First-principles data

Formula & System & Method & Remark & Distance between the attacked Si and the leaving N [Å] & Si–F distance (attacked atom to the molecule's F) [Å] & F–H distance (F from the molecule, H the transferred atom) [Å] & Distance between the leaving N and the transferred H [Å] \\
\hline
a-Si₄O₅N₂ & reaction Si-N + HF → Si-F + H-N of one molecule with one Si-N bond, at one 1.73 Å bond picked as typical, with the attacked Si bonded to 2 O and 2 N, and the leaving N to 3 Si at angles of 131° and 131° to the bond, with the molecule beside it, before it reacts & r2SCAN+rVV10 & a learned potential made the glass & 1.72 & 3.48 & 0.96 & 3.63 \\